Calculations on CaPt5Ga2 in Immm with r2SCAN yield a theoretical band-gap energy (incl. SOC) of 0.00 eV. Calculations on Sr₂Ag₄SnBi₃ in P4̄m2 with r2SCAN+rVV10 yield a theoretical band-gap energy (incl. SOC) of 0.00 eV. With r2SCAN, we obtain for Mg2In5Bi in Pbam a theoretical band-gap energy (incl. SOC) of 0.00 eV. With r2SCAN, we obtain for Ba2AuGa3Sn4 in P-4m2 a theoretical band-gap energy (incl. SOC) of 0.00 eV. With r2SCAN+rVV10, we obtain for CaAgBi in P6̄2m a theoretical band-gap energy (incl. SOC) of 0.00 eV. Calculations on HfZrIr₄Zn₂ in P4/mmm with r2SCAN yield a theoretical band-gap energy (incl. SOC) of 0.00 eV. With r2SCAN, we obtain for Sr2Rh4SnBi3 in P-4m2 a theoretical band-gap energy (incl. SOC) of 0.00 eV. Calculations on SrCa₃Au₂ in C2/m with r2SCAN yield a theoretical band-gap energy (incl. SOC) of 0.00 eV.